Q: What does DFT (r2SCAN) give for an Au atom occupying a Pd lattice site (site 3 of 3) in Sr₂Pd₄Ge₃Si [P4̄m2, no. 115] (1 in 16)?
A: The D(E) averaged from about 0.4 eV below to about 0.4 eV above E_F is 0.460 states/eV per atom.